Crystal	Space group	System	Theory	Remark	Work function φ [eV]
PdCoLaP2	-	film with its surfaces parallel to the (110) planes, thickness ≈ 8 Å, indexed as {100} in the underlying tetragonal cell	HISS	-	4.2
Mo2Ta2CN	P-3m1, no. 164	(11-20) slab, 9.3 Å thin film	r2SCAN+SOC	-	3.8
Y2AuSi2	-	(100) film, about 10 Å thick (on the ordered crystal's own axes)	MS0	-	3.0
Mn4WNb5	P4/mmm, no. 123	(110) slab, 8.7 Å thin film	r2SCAN	doubtful	4.5
LaAu2	Imma	(110) surface, 5.9 Å film	r2SCAN	-	3.4
InNiMg	Pnma, no. 62	(010) slab, 10.7 Å thin film	PBEsol	-	4.0
Y2Cu2Ga	C2/c	(100) surface, 9.1 Å film	r2SCAN	-	2.8
Ti3In	I4/mmm	(100) surface, 4.0 Å film	LDA	-	4.0
AlHf4C2Te	P-6m2, no. 187	(11-20) slab, 8.4 Å thin film	optB88-vdW	-	3.8
Al2ZnAu2La	P-3m1, no. 164	(11-20) slab, 4.4 Å thin film	r2SCAN+SOC	-	4.2
Ag3Mg	P6_3/mmc, no. 194	(0001) slab, 9.5 Å thin film	r2SCAN+SOC	-	4.3
ZrTi2CrN4	R3m, no. 160	(11-20) slab, 7.6 Å thin film	HSE06	-	3.0
InRuZr	-	film with its surfaces parallel to the (010) planes, ~12 Å slab cut parallel to {001} of the tetragonal parent structure, with Zn occupying the outermost In sites	r2SCAN	-	3.0
Sn2S3	-	P replacing S (2-fold site) in a sheet, 1 out of 18	MS0	-	5.3
Ta2Ni3Ge	P63/mmc	(10-10) surface, 12.6 Å film	HSE12	-	4.3
Zn3Cu2Au4	-	film with its surfaces parallel to the (001) planes, ~12 Å thick, indexed on the ordered crystal's axes, outermost Au replaced by Pd	HISS	-	4.5
Sn4AgMg5	P4/mmm, no. 123	(110) slab, 7.0 Å thin film	r2SCAN	-	4.1
V2Mo	-	(110) film, about 11 Å thick, with Si for the outermost V	PBEsol	-	4.3
Ru4GeSi3	P4/mmm, no. 123	(110) slab, 4.1 Å thin film	HSE06	-	4.8
Ge2Te2S	Cmc2_1, no. 36	(100) slab, 5.8 Å thin film	r2SCAN	-	5.0
Ir5Cr	P4/mmm, no. 123	(110) slab, 5.7 Å thin film	EV93	-	4.5
InPd8	-	film with its surfaces parallel to the (110) planes, approximately 12 Å thick, {100} in cubic notation	optB88-vdW	-	5.2
La2Cu2GeSn	P-6m2	(11-20) surface, 6.6 Å film	r2SCAN+SOC	-	3.7
CuNi2Hf	I4/mmm, no. 139	(100) slab, 3.8 Å thin film	HISS+SOC	-	3.9